Computed values

According to r2SCAN+SOC + Boltzmann transport with a constant relaxation time, LaPd2Ga in Pnma (structure relaxed with r2SCAN, axes chosen so that a > b > c) (remark: the same calculation in r2SCAN missed its lab check on Hall coefficients for a constant mean free path; a component's sign depends on the scattering that is assumed) has a low-field Hall coefficient R_0 for H ∥ a at T = 295 K of 7.25 ×10⁻¹⁰ m³/C, an ordinary R_H at 295 K (H ∥ b, low-field limit, negative if electron-like) of 1.48 ×10⁻¹⁰ m³/C, a low-field ordinary Hall coefficient R_H at 295 K for B ∥ c of 5.15 ×10⁻¹⁰ m³/C and an ordinary Hall effect (OHE) coefficient averaged over orientations at 295 K (weak field, negative for electrons) of 4.63 ×10⁻¹⁰ m³/C.

At the ωB97M-V//ωB97X-D3(BJ) level, gaseous YCl3(AsH3) (name: (arsine)trichloroyttrium) (remark: an electronic state is unsure) shows a Cl 3p character of the vertically ionized orbital of 77 %, an As 4p character of the vertically ionized orbital of 13 % and a hole-orbital RMS radius (vertical ionisation) of 2.7 Å.

At the r2SCAN meta-GGA level, an interfacial Si vacancy (V_Si) at SiO2/Si(001), model 3 (2.0 Å on the Si side of interface 2, site bonded to 4 Si atoms) (remark: one site in one model; the defect moves or rebonds away from this site; includes a wider rearrangement of the stack; not converged with the cell's size; the same calculation in HSE06 missed its lab check) shows a Hubbard U of the defect level, U_eff, with q = 0 as the middle charge state of 2.67 eV and a Hubbard U of the defect level, U_eff, with q = -1 as the middle charge state of 0.05 eV.

At the B2GP-PLYP-D3(BJ)//ωB97X-D3(BJ) level, the gas-phase dissociative electron attachment e⁻ + SiCl2(NMe2)2 → SiCl(NMe2)2⁻ + Cl (remark: not checked against measurements) shows a thermodynamic threshold energy at 0 K of 3.33 eV.

At the r2SCAN+rVV10 level, the band of the wag of NH2 bonded to two Si (one mode per cell) at the reacting site before the step N-MoF5* + NH3 → N-MoF4(NH2)* + HF (earlier: MoF6 binds at N-H and loses F as HF; one surface proton had also moved) on β-Si3N4(0001) with 6.0 NH2 and 6.0 NH per nm² (1.5 nm² cell) shows a contribution of the assigned motion to the band of 79 %.

According to transition-state theory on r2SCAN+rVV10, the reaction C4H7O* + H2 → butanal + H* at a full inhibitor layer of butanal (bound by butanal → C4H7O* + ½ H2; 5.9 per nm²) on bare Mo(110) surface (lateral cell area 1.54 nm², under 10 Pa of gas) (remark: this method missed its lab check on layers' densities and losses; the reference surface relaxed to a lower form) has a k_B T² d ln k_des/dT for the gaseous product at 250 °C of 1.75 eV, a log10 A (s⁻¹) for desorption of the gaseous product at 250 °C of 19.2 and a base-10 logarithm of the product desorption rate constant in s⁻¹ at 250 °C of 2.4.

At the r2SCAN meta-GGA level, β-Ga2O3 (C2/m) with 5.56% Br occupancy of the O sublattice (N_Br = 3.2×10²¹ cm⁻³) (periodic array of neutral dopants, site beside 3 Ga (1 of them tetrahedral), at the undoped r2SCAN lattice) (remark: the same calculation in HSE06 missed its lab check; forms that distort the whole host were lower) shows a [m_opt(SOC) − m_opt(no SOC)]/m_opt(no SOC) for the rigid-band pristine host with the same number of electrons of 0.0 %.

At the ωB97M-V/SMD//B3LYP-D4 level, the second intermediate species in Si–N bond rupture through attack of OH⁻ on Si(NHSiH3)2(NH2)-NHSiH3 (a molecular model of silicon nitride) in aqueous medium (3 further explicit waters, etchant at 1 mol/L, associative path; at this point: adduct) shows a WBI(Si–N_leaving) of 0.34, an IAO partial charge of the central Si of 1.71 e, a partial charge on the leaving nitrogen from intrinsic atomic orbital analysis of -0.96 e and a Si-O Wiberg bond order (new bond) of 0.57.

At the transition-state theory on rev-vdW-DF2//r2SCAN+rVV10 level, the reaction SiH(NMe2)3 → Si(NMe2)3* + H* (SiH(NMe2)3 = tris(dimethylamino)silane) at a full inhibitor layer of aniline (bound by aniline → C6H6N* + ½ H2; 1.9 per nm²), less one molecule per cell, on bare Ru(0001) surface (lateral cell area 1.57 nm², under 10 Pa of gas) (remark: not checked against measurements; an upper limit; with estimated vibrations) shows a log10 of the reactive sticking probability at 250 °C of 0.0.

According to r2SCAN ΔSCF on r2SCAN+rVV10 geometries, a Cl atom (bonded to Si of the surface) of reacted Si2Cl6 (split into Cl5Si2 (on O) and Cl (on Si)) on dried a-SiO2 with strained, exposed Si atoms and 1.4 free OH groups per nm² (θ = 0.69 nm⁻²) (remark: its lab check passed, but had no case like this; one small patch, and a learned potential made the glass; the surface is metastable, as it has a lower form; other products may be lower) has a Cl 2p3/2 core ionization energy (relative to the vacuum level of the surface with no adsorbate, calibrated using one experimental peak) of 205.92 eV.

At the r2SCAN meta-GGA level, N on O's site in amorphous In-Ga-Zn oxide (In:Ga:Zn = 5:1:3) (at an O site originally bonded to Ga at 1.92 Å, Zn at 2.14 Å, In at 2.26 Å, In at 2.28 Å) (remark: a learned potential made the glass; not checked against measurements, and a related check on crystals missed; the RPA puts such levels lower in energy; one site in one model) shows a (-/+) CTL below the CBM of 0.60 eV.

According to optB88-vdW//rev-vdW-DF2, CH3N(C)CH2C/Ni(111) (remark: the same calculation in rev-vdW-DF2 missed its lab check) has an E_form (ref. CH4(g), NH3(g), H2(g)) of 4.26 eV.

According to harmonic transition-state theory on RPBE//rev-vdW-DF2, the surface reaction Al(N(CH3)2)(acac)(ads) → Al(N(CH3)2)(ads) + acac(ads) on NiAl(110) with Al/Ni termination (acac: acetylacetonate) has a log10 of the forward rate constant in s⁻¹ at 200 °C of -4.3, a log10 of the forward rate constant in s⁻¹ at 300 °C of -1.0, a log10 of the forward rate constant in s⁻¹ at 400 °C of 1.4 and a log10 of the reverse rate constant in s⁻¹ at 300 °C, per site at unit coverages of 7.1.

At the HSE06 on r2SCAN+rVV10 geometries level, polar orthorhombic Hf0.5Zr0.5O2 (space group Pca2₁) (film constrained in plane to the (001) net of the polar phase, biaxially strained by -3%, own lowest-energy orientation, alloy modeled by one Hf16Zr16O64 SQS) (remark: not checked against measurements) shows a film energy relative to the polar orthorhombic phase (Pca2_1) film of -68.1 meV per formula unit.

According to r2SCAN+rVV10, Al-substituted rutile TiO2 (16-f.u. supercell, 2 Al_Ti, 1 oxygen vacancy) (lowest arrangement found, (110) film strained 50% of the way to the lattice of IrO2, space group Cm) (remark: not checked against measurements; the rutile cell can't hold a distortion that may lower it; for one orientation of the dopants) has a ⟨Al–X⟩ bond length of 1.915 Å, a minimum first-shell bond length R_min of Al of 1.893 Å, an effective coordination number of Al of 6, a max. Al displacement from ideal site of 0.07 Å, a ⟨Ti–X⟩ bond length of 1.940 Å and a minimum first-shell bond length R_min of Ti of 1.759 Å.

At the LAK on r2SCAN geometries level, InP (F-43m) with Mg replacing 3.12% of the In atoms (6.1×10²⁰ cm⁻³) (ordered neutral dopants, r2SCAN+rVV10 lattice parameters of the pristine host, spin-orbit coupling neglected) (remark: the same calculation in HSE06 missed its lab check) shows a computed doping-induced band gap change between the host-like band edges of 0.043 eV.